rock-salt magnesium selenide was studied in GW (G0W0@PBE), where its calculated direct band gap equals 3.783 eV. In the lab, MgSe (zinc blende, F-43m) shows a band gap of 4.05 eV (300 K).
Within PBE+U, rubidium iron vanadium fluoride (RbFeVF6) [#74] is found to have a magnetic moment per atom of 0.00 μB/atom.
gallium sesquioxide [#60] ((001)-plane biaxial strain: +2.4%) was studied in DFT (PBEsol), where its electron effective mass m* equals 0.19 m0. As measured, unstrained Ga2O3 (β, C2/m) has an electron mass of 0.28 m_e.
potassium vanadium niobium oxide (K2VNbO6) [#225] was studied in DFT (PBE), where its mass per unit volume equals 4.369 g cm⁻³, its average nearest-neighbour interatomic distance equals 2.094 Å, its a equals 7.849 Å and its mean V-site bond distance (CN = 6) equals 1.912 Å.